| crystal | symmetry | theory | result |
|---|---|---|---|
| ZnPd2Sr3 | Pnma | r2SCAN | minimum palladium–zinc bond distance d_min 2.55 angstrom; minimum strontium–palladium bond distance d_min 3.12 angstrom; minimum strontium–zinc bond distance d_min 3.18 angstrom |
| Pd4Ba2GeSb3 | P-4m2 | r2SCAN | minimum palladium–germanium bond distance d_min 2.67 angstrom; minimum palladium–antimony bond distance d_min 2.67 angstrom; minimum barium–germanium bond distance d_min 3.55 angstrom |
| RhMn3Nb2 | P63/mmc | r2SCAN | shortest Mn–Mn distance 2.44 angstrom; minimum manganese–rhodium bond distance d_min 2.53 angstrom; minimum niobium–manganese bond distance d_min 2.93 angstrom |
| Ir5Zn | P4/mmm | r2SCAN | shortest Ir–Ir distance 2.68 angstrom; minimum iridium–zinc bond distance d_min 2.71 angstrom |
| C9H16O | P31 | r2SCAN+rVV10 | minimum hydrogen–oxygen bond distance d_min 0.98 angstrom; minimum carbon–hydrogen bond distance d_min 1.09 angstrom; shortest C–C distance 1.52 angstrom |
| ZnNi3Y2 | P63/mmc | r2SCAN | minimum nickel–zinc bond distance d_min 2.53 angstrom; minimum yttrium–nickel bond distance d_min 2.92 angstrom |
| Fr2SiAs2 | Ibam | r2SCAN+rVV10 | minimum silicon–arsenic bond distance d_min 2.39 angstrom; minimum francium–arsenic bond distance d_min 3.62 angstrom |
| In2AuY | P4/mmm | r2SCAN | shortest In–In distance 3.16 angstrom; minimum yttrium–gold bond distance d_min 3.16 angstrom |